First-principles data

Ti4B3C [Cm]; SevenNet-l3i5 (machine-learned potential) (remark: doubtful: the cell and its end members may not have kept one structure); mixing energy relative to TiB and TiC in the Cmcm structure 71.87 meV/atom